Simulation summary

Within PBEsol ΔSCF on r²SCAN+rVV10 geometries, a surface Mo atom (bonded to 2 O and 10 Mo, and to O of the adsorbate; 1.0 Å below the adsorbate-free surface's top heavy atom) beside reacted Ti(OiPr)4 (split into C9H21O3Ti (on Mo and O) and C3H7O (on Mo)) on half-monolayer (2×1) phase of O in triply coordinated sites on Mo(110) (coverage 0.55 × 10¹⁴ cm⁻²) (remark: its lab check passed, but had no case like this; other products may be lower) is found to have an E_B(Mo 3d5/2) (E_F = 0, calibrated to one experimental line) of 228.34 eV and a XPS chemical shift of Mo 3d5/2 from the substrate component of 0.45 eV.